Simulation summary

PBEsol run on chalcopyrite MgSiP2 (space group I-42d), Re substituting for Mg, 10% Re finished: net spin moment of the cell = 1 μB, largest spin moment on one atom = 0.298 μB
HSEsol run on InAlPSb (space group P21/m), neutral P-on-Sb antisite, 32-atom cell finished: density of states within about 0.4 eV of the Fermi level = 0.205 states/eV per atom
r²SCAN run on AlGa6InN8 (space group P3m1), V_Ga^{0} (site 1 of 6), 48-atom cell finished: net spin moment of the cell = 3 μB, largest spin moment on one atom = 0.694 μB
SevenNet-l3i5+D3(BJ) (machine-learned potential) run on RbCl2(100) surface (space group I4/mmm), 11.2 Å film finished: surface energy = 0.31 J/m²
r²SCAN run on V3SiC (space group Cmcm), N substituting for C, 1 in 6 finished: density of states within about 0.4 eV of the Fermi level = 0.599 states/eV per atom
PBEsol run on Sc4SiGeO10 (space group I-4m2) finished: bulk modulus = 166 GPa
vdW-DF2 run on Al3PtCo2 (space group P2/m) finished: theoretical band gap = 0.00 eV
LDA run on InGa4Sb5 (space group I-4), Hg substituting for Ga, 1 in 12 finished: theoretical gap between filled and empty levels = 0.000 eV
PET-OMAD-S (machine-learned potential) run on MoTi3C3N (space group Cm) finished: volume = 9.8 Å³ per atom
r²SCAN run on Al4AuRu3 (space group Pmmm), Ge_Al (next to 6 Al and 8 Ru), 1 in 16 finished: lattice constant a = 3.086 Å, lattice constant b = 4.196 Å, lattice constant c = 8.479 Å, mean distance from the doped site to its 14 nearest neighbours = 2.777 Å, change in volume per atom = -0.082 %
HSE06 run on InNiPdY(110) surface (space group F-43m), 9.3 Å film (remark: doubtful: it includes the strain energy of another functional's geometry) finished: surface energy = 1.01 J/m²
r²SCAN+D3(BJ) run on IrLi2Br2Cl4 (space group P-1) finished: energy of formation = -1.26 eV per atom